Computed values

We ran LAK on r2SCAN geometries on an O atom (bonded to 4 In; 3.50 Å from the defect) at an O vacancy (charge 0; the missing O was bonded to 4 In; nearest metals In at 1.9 Å, In at 2.0 Å, In at 2.4 Å, In at 2.5 Å and In at 3.6 Å) in am-In2O3 (remark: such values missed their lab check; a learned potential made the glass; it may ionize in a larger cell) and found that its quadrupole coupling C_Q of ¹⁷O is -2.72 MHz.
We ran HSE06 on r2SCAN geometries on an O atom (bonded to 1 In and 3 Ga; to 3 Ga without the defect; 2.74 Å from the defect) at interstitial H (charge -1; as H on metal; nearest metals Ga at 1.5 Å, Ga at 2.7 Å, Ga at 2.8 Å, Ga at 2.9 Å and Ga at 3.1 Å) in amorphous indium gallium oxide with an atomic In:Ga ratio of 1:5 (remark: such values missed their lab check; a learned potential made the glass; usually not the lowest form at this charge) and found that its quadrupole coupling C_Q of ¹⁷O is 3.02 MHz.
We ran RPBE-D3//r2SCAN+rVV10 on Ti(NMe2)4 adsorbed on fluorinated rutile SnO2(110), with 4.7 terminal F and 4.7 bridging F per nm² (coverage 0.78 per nm², reacted: its Ti on 2 F, rearranged, and in the adsorbate 1 Ti-N bond opened and 1 N-N bond formed) (remark: not checked against measurements; electrons probably enter the slab's conduction band, so it's sensitive to the cell and method; depends on the slab's thickness; other products may be lower) and found that its reactive adsorption energy from the gas (negative if exothermic) is -2.99 eV.
When cubic ZnS (F-43m) with Ga on 1.56% of the Zn sites (4.0×10²⁰ cm⁻³) (periodic array of neutral dopants, at the undoped r2SCAN lattice, no spin-orbit coupling) is calculated with TASK on r2SCAN geometries (remark: not checked against measurements), the band velocity relative to the undoped band's (corrected for the array's band folding, conduction band, at the level that one electron per dopant would reach) is 0.96, the spectral weight kept by the unfolded band (conduction band, at the level that one electron per dopant would reach) is 91 %, the share of the band on Ga (conduction band, at the level that one electron per dopant would reach) is 1.1 % and the share of the band on the replaced atom before doping (conduction band, at the level that one electron per dopant would reach) is 0.7 %.
We ran harmonic transition-state theory on r2SCAN+rVV10//rev-vdW-DF2 on F loss from MoF6* to give MoF5* and F* on the Si-terminated (110) facet of Mo3Si already carrying 5.2 I adatoms per nm² (1.35 nm² cell) (remark: the same calculation in rev-vdW-DF2 missed its lab check on clean surfaces' barriers; may be too fast, as any rise to the separated fragments isn't counted) and found that its log10 of the forward rate constant in s⁻¹ (200 °C) is 7.8, its log10 of the forward rate constant in s⁻¹ (300 °C) is 8.6 and its log10 of the forward rate constant in s⁻¹ (400 °C) is 9.2.
When heavily doped InAs (F-43m) with 3.12% substitution of In by Ga ([Ga] = 5.6×10²⁰ cm⁻³) (periodic array of neutral dopants, at the undoped r2SCAN+rVV10 lattice, no spin-orbit coupling) is calculated with HSE06 on r2SCAN geometries (remark: not checked against measurements), the number of free carriers per dopant in the host's bands is 0.00, the calculated band gap of the undoped host is 0.385 eV and the calculated gap between the doped cell's filled and empty bands (at the sampled k-points) is 0.361 eV.
When a lone tungsten adatom on the bare (-111) facet of monoclinic-phase ZrO2 (unreacted with the surface) is calculated with rev-vdW-DF2 (remark: the same calculation in r2SCAN+rVV10 missed its lab check; rests on an intact structure that is metastable against reacting with the surface), the binding energy against the free atom (positive if bound) is 3.09 eV.
We ran RPBE on TiB2 (titanium diboride) in P6/mmm (AlB2-type structure, in shear on (0001) along [1-100], other stresses relaxed) (remark: the same calculation in r2SCAN missed its lab check) and found that its ideal shear strength (first peak of the true stress) is 42.6 GPa.
We ran HSE06 on r2SCAN geometries on an O atom (bonded to 3 In and 1 Ga; 3.54 Å from the defect) at interstitial H (charge -1; as a hydroxyl; nearest metals Ga at 2.4 Å, In at 2.5 Å, In at 2.6 Å, In at 2.6 Å and In at 2.9 Å) in amorphous indium gallium oxide with an atomic In:Ga ratio of 2:1 (remark: such values missed their lab check; a learned potential made the glass; it may ionize in a larger cell; metals trap two of the electrons, and in HSE06 such forms are almost never as stable as charge +1) and found that its quadrupole coupling C_Q of ¹⁷O is 3.28 MHz.
We ran r²SCAN on diffusion of interstitial iodine in NiSi (nickel monosilicide) in Pnma (at rest I takes a site of Si and pushes that atom out) (remark: not checked against measurements; the lowest interstitial has a host atom off its site, which may take a high barrier to reach; the small cell strains the interstitial, raising its energy; the small cell strains the saddle, raising its energy) and found that its migration barrier for diffusion along [010] (without zero-point energy) is 2.22 eV and its migration barrier for diffusion along [010] (with zero-point energy) is 2.21 eV.
We ran HSE06-D3(BJ)//r2SCAN+rVV10 on the etch step (*Si)(*SiH)SiF2 + HF(g) + HF(g) → (*Si)SiF3 + *SiH2 + HF(g) (HF breaking the Si-Si chain bond, with a second HF as the proton's relay; once the site has reacted with 1 HF) on H-Si(110) surface with each top Si atom singly terminated (1.25 nm² cell) (remark: its k-points omit Γ, so the gap may be too wide) and found that its calculated gap of the thin slab with its surface states (before the step) is 2.49 eV, its highest occupied level of the slab (before the step, relative to vacuum) is -5.75 eV and its lowest unoccupied level of the slab (before the step, relative to vacuum) is -3.26 eV.
We ran B3LYP-D4/C-PCM on the first TS of aqueous H2O2-mediated Si-Si bond oxidation in the silicon model cluster SiH(SiH3)2-SiH3 (2 further explicit waters, etchant at 1 mol/L, multistep oxidation; at this point: Si-O forms) and found that its Si-Si distance (bond to the leaving group) is 2.349 Å and its magnitude of the imaginary frequency is 77 cm-1.
When SiH2Cl adsorbed on Si-terminated tetragonal MoSi2(112) precovered with 1.8 C6H6 per nm² (1.65 nm² cell) is calculated with RPBE//rev-vdW-DF2 (remark: the same calculation in rev-vdW-DF2 missed its lab check on clean surfaces), the formation energy (against SiH4(g), HCl(g) and H2(g)) is -0.85 eV.
We ran DD-PBE0 on HSE06 geometries on a nearest-neighbor B_Al–Be_Al pair in wurtzite aluminum nitride in P6_3mc (charge 0, spin 1/2, about C1 symmetry, nucleus: N with 4 Al at 1.87 to 1.90 Å, 2.93 Å from the atom with the most spin) and found that its isotropic ¹⁴N hyperfine coupling a is 1.88 MHz, its axial ¹⁴N hyperfine coupling b (A∥ = a + 2b) is 1.44 MHz, its quadrupole coupling eQVzz/h of ¹⁴N is -0.10 MHz and its net spin on the atom (in its Voronoi cell) is 0.023 electrons.
When a nearest-neighbor S_N–V_Ga pair in wurtzite gallium nitride in P6_3mc (charge -1, spin 1/2, about C1 symmetry, nucleus: N with 4 Ga at 1.95 to 1.96 Å, 2.97 Å from the atom with the most spin) is calculated with HSE, the isotropic ¹⁴N hyperfine coupling a is 5.49 MHz, the axial ¹⁴N hyperfine coupling b (A∥ = a + 2b) is 2.08 MHz, the quadrupole coupling eQVzz/h of ¹⁴N is -0.07 MHz, the net spin on the atom (in its Voronoi cell) is 0.036 electrons, the net s spin on the atom (in its PAW sphere) is 0.002 electrons and the net p spin on the atom (in its PAW sphere) is 0.026 electrons.
We ran ωB97M-V/SMD//B3LYP-D4 on aqueous Si-N bond scission in SiF3-NHSi(NH2)3 (a cluster representing silicon nitride) by HF in the presence of H3O⁺ (3 further explicit waters, etchant at 1 mol/L, its parts already together, associative path) (remark: this method missed its lab check; ωB97M-V's Si-N barriers are far below those from measured etch rates) and found that its gas-phase electronic part of the Gibbs energy barrier at 25 °C is 19.1 kJ/mol, its continuum solvation part of the Gibbs energy barrier at 25 °C is 31.7 kJ/mol, its zero-point part of the Gibbs energy barrier at 25 °C is -11.6 kJ/mol, its thermal enthalpy part of the Gibbs energy barrier at 25 °C is -2.5 kJ/mol and its entropic (-TΔS) part of the Gibbs energy barrier at 25 °C is 5.9 kJ/mol.
We ran HSE on a P_Se center in 2H-tungsten diselenide (2H polytype, at the measured lattice, charge 0, C3v symmetry, local vibrational mode: the highest of 2, 2-fold degenerate) and found that its harmonic wavenumber is 367 cm-1.
We ran r²SCAN on an O atom (bonded to 3 In and 1 Zn; 3.38 Å from the defect) at an O vacancy (charge +2; the missing O was bonded to 3 In; nearest metals In at 2.0 Å, In at 2.0 Å, In at 2.2 Å, In at 3.4 Å and In at 3.4 Å) in amorphous In-Zn oxide (In:Zn = 2:1) (remark: such values missed their lab check; a learned potential made the glass) and found that its quadrupole coupling C_Q of ¹⁷O is 4.82 MHz and its field-gradient asymmetry η is 0.40.
We ran r²SCAN on diffusion of interstitial rhodium in TaN (tantalum nitride) in P-62m and found that its Bader charge of Rh (in the lowest state) is -0.98 e, its magnetic moment of Rh (in the lowest state) is 0 μB, its relaxation volume (in the lowest state) is 19.8 Å³, its shortest Rh-N distance (in the lowest state) is 2.12 Å and its shortest Rh-Ta distance (in the lowest state) is 2.30 Å.
When a free-standing (001) slab of monoclinic (P21/c) ZrO2 with 6 cation layers (2×1 cell, bare, doped with 1 Ba for Zr and 1 O vacancy per 54 Å² cell, dopants in the outermost cation layer) is calculated with r2SCAN+rVV10 (remark: not checked against measurements), the solution energy (taking up rock-salt BaO and giving off monoclinic ZrO2) is -1.544 eV per Ba and the change on doping in the vacuum-level step (face near the dopants minus far face) is -2.23 eV.
When heavily doped InSb (F-43m) with 3.12% substitution of In by Cd ([Cd] = 4.5×10²⁰ cm⁻³) (periodic array of neutral dopants, at the undoped r2SCAN+rVV10 lattice, site symmetry -43m) is calculated with r²SCAN (remark: not checked against measurements), the mean nearest-neighbor distance of Cd is 2.790 Å, the displacement of Cd from the lattice site is 0.00 Å and the mean nearest-neighbor distance of the replaced atom in the undoped host is 2.824 Å.
When a C atom (bonded to 3 C) of intact adsorbed Ru(EtCp)2 on bare Ge(100) slab with p(2×2) dimer buckling (coverage 0.78 per nm²) is calculated with r2SCAN+rVV10 (remark: partly dissociated, with a bond stretched by over 18%), the shortest bond length C-C is 1.41 Å, the longest bond length C-C is 1.49 Å and the height above the adsorbate-free surface's top heavy atom is 1.6 Å.
We ran r²SCAN on a Zn atom (bonded to 4 O; 3.59 Å from the defect) at an O vacancy holding one H (charge -1; as H on metal; the missing O was bonded to 1 Ga and 2 Zn; nearest metals Zn at 1.5 Å, Ga at 1.6 Å, Zn at 1.9 Å, Ga at 3.2 Å and Zn at 3.2 Å) in amorphous gallium zinc oxide with an atomic Ga:Zn ratio of 1:2 (remark: such values missed their lab check; a learned potential made the glass; metals trap two of the electrons, and in HSE06 such forms are almost never as stable as charge +1) and found that its quadrupole coupling C_Q of ⁶⁷Zn is 23.6 MHz and its field-gradient asymmetry η is 0.20.
When an O atom (bonded to 1 In, 1 Ga and 2 Zn; 2.82 Å from the defect) at interstitial H (charge -1; as H on metal; nearest metals Zn at 1.7 Å, Zn at 1.7 Å, Zn at 2.5 Å, Zn at 2.7 Å and In at 3.0 Å) in amorphous indium gallium zinc oxide with an atomic ratio of In:Ga:Zn = 2:1:3 is calculated with LAK on r2SCAN geometries (remark: such values missed their lab check; a learned potential made the glass; usually not the lowest form at this charge; includes a lasting rearrangement of the glass), the quadrupole coupling C_Q of ¹⁷O is 1.72 MHz.
We ran r2SCAN+rVV10//rev-vdW-DF2 on SiH3CH3(ads) → SiH2CH3(ads) + H(ads) over Cp-precovered (1.9 per nm²) Co/Si-terminated CoSi(100) (1.56 nm² cell) (remark: the same calculation in rev-vdW-DF2 missed its lab check on clean surfaces' barriers; the slab's lower magnetic state isn't used; the clean surface's cell may differ in width) and found that its energy of the transition state less that on the clean surface, both relative to the gas is -0.03 eV.
When a nearest-neighbor P_Si–S_O pair in α-quartz silica (in its lowest form at each charge) is calculated with r²SCAN (remark: not checked against measurements), the transition level above valence band (+1/-1) is 4.78 eV, the pressure coefficient of the transition level's height above the valence band (+1/-1) is 74 meV/GPa and the pressure coefficient of the transition level's depth below the conduction band (+1/-1) is 19 meV/GPa.
We ran PBEsol on HSE06 geometries on a Cu_Si center in zinc-blende silicon carbide (3C polytype, charge -2, spin 1/2, about C1 symmetry, nucleus: Cu with 4 C at 2.01 to 2.04 Å, part of the defect and with the most spin) (remark: transition-metal guests' couplings missed their lab check; the orbital term is left out, and may be large) and found that its axial ⁶³Cu hyperfine coupling b (A∥ = a + 2b) is -37.0 MHz.
We ran ωB97M-V/SMD//B3LYP-D4 on the fourth intermediate in the aqueous cleavage of the Ta-O bond of TaO(OH)2-OTaO(OH)2 (a cluster model of Ta2O5) by HF2⁻ (3 further explicit waters, etchant at 1 mol/L, a path on which the metal first binds the new group; at this point: with the bond whole and a new group other than water on the metal) and found that its Ta-O Wiberg bond order (bond to the leaving group) is 0.46, its intrinsic atomic orbital charge on the central Ta is 2.06 e and its intrinsic atomic orbital charge on the leaving O is -0.82 e.
We ran PBEsol on r2SCAN geometries on interstitial Ru in amorphous La2Hf2O7 (charge +3, Fermi level at mid-gap, mean over cells' lowest sites) (remark: not checked against measurements; a learned potential made the glass; the glass settled further in some cells) and found that its solution energy (against bulk Ru) is 3.87 eV and its solution energy (against a free Ru atom) is -3.90 eV.
When the reaction Si3H8* → SiH3SiH2SiH2* + H* on Si-terminated C54-TiSi2(111) precovered with 5.9 I per nm² (1.36 nm² cell) is calculated with r2SCAN+rVV10//rev-vdW-DF2 (remark: the same calculation in rev-vdW-DF2 missed its lab check on clean surfaces' barriers; the layer has a lower arrangement that the search missed; the layer rearranges into a higher form than its reference, and a lower one may exist; any barrier to entering the layer is left out), the energy of the transition state relative to the gas-phase reactant is 0.20 eV.
When H_i in a-In-Al-O (In:Al = 2:1) (mean over sites) is calculated with HSE06 (relaxed in HSE06) (remark: a learned potential made the glass; not checked against measurements; the RPA puts such levels lower in energy), the transition level below conduction band (+1/-1, counting only the hydride at -1) is -0.75 eV.
We ran transition-state theory with Eckart tunneling on PW6B95-D3(BJ)//ωB97X-D3(BJ) on the gas-phase reaction Hf(MeCp)2(CH3)2 + cyclo[OSiH2OSiH2OSiH2] → Hf(OSiH2OSiH2OSiH2(cyclo[C(CH3)CHCHCHCH]))(MeCp)(CH3)2 (second reactant: a molecular model of a siloxane ring of three Si; surface modeled: silica) (remark: not checked against measurements; another of the model's groups binds in the highest saddle, which may lie too low) and found that its log10 of the rate constant in cm³ molecule⁻¹ s⁻¹ (100 °C, high-pressure limit) is -41.1, its log10 of the rate constant in cm³ molecule⁻¹ s⁻¹ (200 °C, high-pressure limit) is -35.8, its log10 of the rate constant in cm³ molecule⁻¹ s⁻¹ (300 °C, high-pressure limit) is -32.3 and its log10 of the rate constant in cm³ molecule⁻¹ s⁻¹ (400 °C, high-pressure limit) is -29.8.